Calculated properties

| crystal | space group | case | functional | remark | work function [eV] | measured |
|---|---|---|---|---|---|---|
| La3CrAl3Ge2 | P-62m | (10-10) surface, 18.6 Å film | rMS-RPBEl | - | 2.4 | - |
| TiTa8(100) slab | #139 | 4.9 Å thick film | PBEsol | - | 3.8 | - |
| CaScTaIr2(100) slab | #119 | 8.7 Å thick film | HSE06 | - | 3.4 | - |
| Y3CuAl3Ge2(10-10) slab | #189 | 6.0 Å thick film | LDA | - | 3.4 | - |
| C40 tantalum disilicide(11-20) slab | - | 3.2 Å thick film | LDA | - | 4.5 | TaSi2 (P6222): work function 4.71 eV (298 K) |
| HfCu2(11-20) slab | #191 | 8.4 Å thick film | HSE06 | - | 4.1 | - |
| Hf5NbFe4(101) slab | #123 | 9.2 Å thick film | N12 | - | 3.6 | - |
| CaAu2AgZn2(10-10) slab | #164 | 7.7 Å thick film | HSE12s | - | 4.3 | - |
| Ag8Zn2Ga(001) slab | #12 | 12.2 Å thick film | r2SCAN | - | 4.1 | - |
| RhCoP(101) slab | #129 | 9.0 Å thick film | PBEsol | - | 4.7 | - |
| LaYRuCu(110) slab | #216 | 9.8 Å thick film | vdW-DF3-opt1 | - | 3.1 | - |
| Zr2TiN2(100) slab | #12 | 9.2 Å thick film | optB88-vdW | doubtful: the pseudopotential, basis or grid may have caused an error | 3.1 | - |